| crystal | symmetry | case | theory | remark | result |
|---|---|---|---|---|---|
| quartz (silica) | P3$_{2}$21 | nitrogen on the oxygen site adjacent to an interstitial copper atom (N$_{\mathrm{O}}$–Cu$_{\mathrm{i}}$), most stable configuration of each charge state | HSE | energies and stresses disagree on it; not checked against measurements | linear pressure coefficient of ε(+2/+1) − E$_{VBM}$ 47 meV/GPa; shift per unit pressure of the (+2/+1) trap depth measured from the conduction band edge, E$_{C}$ − E$_{T}$ 58 meV/GPa |
| rhombohedral LAO | R-3c | vacant lanthanum site (Va$_{\mathrm{La}}$), most stable configuration of each charge state | DD-r2SCAN | rough, as the host's stress is far from linear; not checked against measurements | linear pressure coefficient of ε(-1/-2) − E$_{VBM}$ -2 meV/GPa; shift per unit pressure of the (-1/-2) trap depth measured from the conduction band edge, E$_{C}$ − E$_{T}$ -6 meV/GPa |